Calculations on hexagonal Ag9InSn2 in P-6m2 (biaxially strained by +2.4% in the (11-20) plane) with DFT-PBE yield a strain normal to the (11-20) plane of -2.837 %.
Calculations on trigonal MnZnSe2 in P3m1 (biaxially strained by -2.4% in the (11-20) plane) with DFT-PBEsol yield a strain normal to the (11-20) plane of 2.874 %.
Calculations on rhombohedral NbMoCSi in R3m (biaxially strained by -2.4% in the (11-20) plane) with DFT-r2SCAN yield a strain normal to the (11-20) plane of 3.140 %.
With DFT-PBE, we obtain for hexagonal PdCo5 in P-6m2 (biaxially strained by -1.2% in the (11-20) plane) a strain normal to the (11-20) plane of 1.082 %.
Calculations on In5P2As3 in R3m (+1.5% biaxial strain in the (11-20) plane) with DFT-PBEsol yield a strain normal to the (11-20) plane of -1.033 %.
With DFT-PBEsol, we obtain for Al2Cu in P-3m1 (+3% biaxial strain in the (11-20) plane) a strain normal to the (11-20) plane of -2.666 %.
Calculations on trigonal In4Ga3AlN8 in P3m1 (biaxially strained by -1.5% in the (11-20) plane) with DFT-r2SCAN yield a strain normal to the (11-20) plane of 1.296 %.
Calculations on rhombohedral InGaNAs in R3m (biaxially strained by -1% in the (11-20) plane) with DFT-PBEsol yield a strain normal to the (11-20) plane of 1.770 %.
With DFT-PBEsol, we obtain for rhombohedral SiGe in R3m (biaxially strained by -2% in the (11-20) plane) a strain normal to the (11-20) plane of 1.082 %.
With DFT-PBE, we obtain for rhombohedral CdSnO3 in R32 (biaxially strained by +2% in the (11-20) plane) a strain normal to the (11-20) plane of -2.000 %.
With DFT-PBEsol, we obtain for CuPt-ordered Ga2PAs (biaxially strained by -0.75% in the (11-20) plane) a strain normal to the (11-20) plane of 0.425 %.
Calculations on trigonal Ni2Al in P-3m1 (biaxially strained by +1% in the (11-20) plane) with DFT (LDA) yield a strain normal to the (11-20) plane of -0.717 %.
Calculations on trigonal Au2CuInSn in P3m1 (biaxially strained by -3% in the (11-20) plane) with DFT-r2SCAN yield a strain normal to the (11-20) plane of 4.402 %.
Calculations on ferroelectric LiTaO3 in R3c (biaxially strained by -1.2% in the (11-20) plane) with DFT-PBEsol yield a strain normal to the (11-20) plane of 0.707 %.
With DFT-PBEsol, we obtain for trigonal Ti2Co2NiSi4 in P3m1 (biaxially strained by +0.75% in the (11-20) plane) a strain normal to the (11-20) plane of -0.736 %.
Calculations on Sn4C3Ge in P3m1 (-3.6% biaxial strain in the (11-20) plane) with rev-vdW-DF2 yield a strain normal to the (11-20) plane of 3.454 %.
With DFT-PBEsol, we obtain for 18H-SiC (biaxially strained by +1% in the (11-20) plane) a strain normal to the (11-20) plane of -0.322 %.
With DFT-PBEsol, we obtain for 2H-InAs (biaxially strained by +0.5% in the (11-20) plane) a strain normal to the (11-20) plane of -0.404 %.
Calculations on trigonal Al2NP in P3m1 (biaxially strained by +2% in the (11-20) plane) with DFT-PBE yield a strain normal to the (11-20) plane of -1.475 %.
Calculations on Ge2Ti2Te5 in P-3m1 (+0.75% biaxial strain in the (11-20) plane) with rev-vdW-DF2 yield a strain normal to the (11-20) plane of -0.386 %.
Calculations on rhombohedral Li4CoCuIn2 in R3m (biaxially strained by -0.75% in the (11-20) plane) with DFT-PBEsol yield a strain normal to the (11-20) plane of 0.432 %.
With DFT-PBE, we obtain for trigonal SnSi4C5 in P3m1 (biaxially strained by +1% in the (11-20) plane) a strain normal to the (11-20) plane of -0.336 %.
Calculations on rhombohedral Ni4GeSi3 in R3 (biaxially strained by -1% in the (11-20) plane) with DFT-PBEsol yield a strain normal to the (11-20) plane of 1.093 %.
With DFT-PBEsol, we obtain for trigonal Mg2Cd3Zn3O8 in P3m1 (biaxially strained by -1.2% in the (11-20) plane) a strain normal to the (11-20) plane of 1.545 %.